r2SCAN+rVV10 gives a (130)-oriented AgMg3Pd(PO4)3 surface in Imma (remark: perhaps lowered by a distortion) a surface energy of 1.08 J/m2.

r2SCAN+rVV10 gives CsIn2GaSb2Te2 in I-4m2 a calculated band gap of 0.52 eV.

r²SCAN gives Ta2CrFeC3 in Cm a volume of 11.1 Å³/atom.

r2SCAN+rVV10 gives Ti9S28 in P321 a net moment of 0.00 μB/atom.

r2SCAN+rVV10 predicts that BeAuF7 in P3 has a bulk modulus of 18 GPa.

HSE06 with spin-orbit coupling where it matters, at 300 K predicts that AgCuMgSiTe3Se in Pc (carriers: holes) has a density-of-states mass of the holes in HSE06 of 0.48 mₑ.

r²SCAN predicts that CaCd(O2)2 in P21/c has a calculated band gap of 2.61 eV.

As measured, BiTe (tsumoite, P-3m1) has a density of 8.23 g/cm³ (calculated from X-ray cell). r²SCAN predicts that BiTe in R-3m has a density of 7.77 g/cm³, an energy above competing phases of 99 meV/atom, a cohesive energy of 2.41 eV/atom and a states at Fermi level of 0.42 per eV per atom.

r²SCAN gives V4Mn3Co in Im-3m a mean energy of a set of vacancies of 2.38 eV.

r²SCAN gives ScHfZrCo3Si3 in Pna21 a bulk modulus of 155 GPa.

Experimentally, Tl3TaS4 (I-43m) has a band gap of 2.6 eV. HSE06 predicts that Tl3TaS4 in I-43m has a calculated band gap of 3.27 eV.

r²SCAN predicts that a (10-1)-oriented Rb2Cu2ThS4 surface in C2/m has a surface energy of 0.40 J/m2.

r²SCAN gives a neutral N vacancy defect (Vac_N) in Li5CoN3 in Pmmn a change of the net moment by a vacancy of 1 μB.

r²SCAN gives AgTa3Se6 in Cmc21 a net moment of 0.00 μB/atom.

r²SCAN gives NbW2B in Pmmn a density of 14.33 g/cm³, an energy above competing phases of 13 meV/atom, a cohesive energy of 7.56 eV/atom and a states at Fermi level of 0.27 per eV per atom.

the study of adsorption in HSE06 (starting from r2SCAN's structures) predicts that a (110)-oriented Pd16Se7 surface in I-43m has an adsorption energy of C by HSE06 of 3.08 eV.